At the HSE06 level, Mg₃MnTe₄ [P4̄m2] shows a calculated widest band gap in the vicinity of the Fermi level of 3.152 eV, a calculated HOMO-LUMO energy gap ΔE_HL of 3.152 eV and a largest local spin magnetic moment μ_spin of 4.325 μB. At the BLYP level, TaNbO5 [Pmc21] shows a calculated widest band gap in the vicinity of the Fermi level of 2.743 eV and a calculated HOMO-LUMO energy gap ΔE_HL of 2.743 eV.